Computed values

Calculations on a layer of atomic O on the Ru(10-11) surface (4.5 O/nm²) with BEEF-vdW on rescaled rev-vdW-DF2 geometries (remark: the same calculation in rev-vdW-DF2 missed its lab check on pure metals) yield a mean adsorption energy per O atom (O taken from gaseous H2O minus H2, negative if exothermic) of -0.37 eV.